PtSb (P6_3/mmc) (hexagonal wurtzite as starting point) was studied in r2SCAN meta-GGA, where its ΔH_f equals -0.23 eV atom⁻¹.
Within GGA-PBE, ReMoS2Se2 (P3m1) (remark: doubtful: it includes the strain energy of another functional's geometry) is found to have a ΔH_f of -0.45 eV atom⁻¹.